compound	theory	relative energy (starting structure = 0) [eV]
Si: the Si(001) surface with 2 Cl and 2 H added, structure abbc45	PBEsol	-1.61